Simulation summary

orthorhombic ordered Zr0.5Ti0.5AuIn2 (Cmmm)
functional: DFT-LDA
near-Fermi-level density of states (DOS, window half-width ≈ 0.4 eV): 0.501 states/eV per atom

cubic TaWCr4 (F-43m), V_Cr (q = 0), 24 atoms per supercell
functional: HISS
near-Fermi-level density of states (DOS, window half-width ≈ 0.4 eV): 0.556 states/eV per atom